Calculated properties

NiAg4Al5 (space group Pm), neutral Ni-on-Al antisite (site 1 of 5), 40-atom cell by DFT (PBEsol) -> density of states within about 0.4 eV of the Fermi energy 0.307 states/eV per atom
Ba5Se3STe (space group Imm2) by HSE06 hybrid DFT -> average distance d_avg from S to the 6 nearest atoms 3.290 angstrom
Ag2O3 (space group Fdd2), Se substituting for Ag, 8.33% Se by r2SCAN meta-GGA -> cell parameter a 10.52 angstrom, cell length b 12.93 angstrom, c-axis length 3.731 angstrom, mean distance between the dopant and its 4 nearest neighbours 1.882 angstrom, volumetric strain based on volume per atom 1.265 %
InCu6O8 (space group Fm-3m) by rMS-RPBEl -> density of states within about 0.4 eV of the Fermi energy 0.433 states/eV per atom
CaH2F4 (010) (space group Fddd), 12.6 Å film by DFT (PBEsol) -> VBM depth below vacuum 8.72 eV
Ta2Te2Se (space group C2/m), sheet, 1 layer by SOGGA (remark: doubtful: it includes the strain energy of another functional's geometry) -> E_form -0.46 eV atom⁻¹
WV2TiN2 (100) (space group Imm2), 5.9 Å film by HSE12 -> density of states within about 0.2 eV of the Fermi energy 0.388 states/eV per atom
6H-Ta2Ba4O9 (space group P63/m), substitutional H on the O site (H_O) (5-fold site), 1 in 18 by r2SCAN+D3(BJ)-ATM -> net μ_spin per cell 1 μB, highest spin magnetic moment among all atomic sites 0.148 μB
CoPtCu2 (space group P4mm), Ir substituting for Pt, 1 in 8 by DFT-LDA -> density of states within about 0.4 eV of the Fermi energy 0.888 states/eV per atom, spin polarisation in the vicinity of the Fermi level -39.98 %, net μ_spin per cell 14.46 μB, highest spin magnetic moment among all atomic sites 1.588 μB
Pt2SnVSe8 (space group C2/m), 2D sheet, 2 layers by rVV10 -> theoretical band-gap energy 0.23 eV
Sc8CN3S3 (space group R-3m), neutral N interstitial, 30-atom cell, from the pure elements by DFT-LDA (remark: doubtful: it includes the strain energy of another functional's geometry) -> ΔEf -3.80 eV
AlIn2As2Sb (100) (space group I-4m2), 10.8 Å film by DFT (PBEsol) -> E_surf 0.55 J/m2
GaCu2AgS4 (space group I-42m), substitutional Si on the Ga site (Si_Ga), 1 in 4 by r2SCAN meta-GGA -> substitutional energy -0.36 eV
ordered KI0.75Cl0.25 (space group Pm-3m) by AM05 -> bulk modulus B 11 GPa
Ir2Ca3B (100) (space group C2/c), 9.0 Å film by r2SCAN meta-GGA -> E_surf 1.13 J/m2
Al5P2AsSb2 (100) (space group Imm2), 8.2 Å film by r2SCAN meta-GGA -> electron affinity 4.10 eV